{"formula": "cubic CoIr7", "sg": "Fm-3m, cubic", "case": "point defect Rh_Co, 1 in 4", "xc": "GGA-PBEsol", "remark": "doubtful", "total spin magnetic moment of the cell [μB]": 5.239}
{"formula": "orthorhombic PdK2F3Cl", "sg": "Amm2, orthorhombic", "case": "point defect Cl_Pd^{0}, 28-atom cell", "xc": "vdW-DF", "total spin magnetic moment of the cell [μB]": 1, "largest on-site spin moment [μB]": 0.182}